Simulation summary

GW (G0W0@PBE) run on tetragonal ordered In0.25Ga0.25Al0.5Sb [I-42m] finished: computed electronic band gap = 1.06 eV
PBE run on orthorhombic Sr-Ag compound SrAg2(110) [Imma], 4.1 Å slab finished: density of states N(E) averaged over approximately EF ± 0.2 eV = 0.348 states/eV per atom
PBE run on thenardite (sodium sulfate) [Fddd], (001) surface plane, 9.4 Å slab finished: EA = 2.27 eV
PBEsol run on hexagonal InAlO3 (indium aluminum oxide) [P63/mmc], (10-10) surface plane, 8.5 Å slab finished: computed electronic band gap = 1.37 eV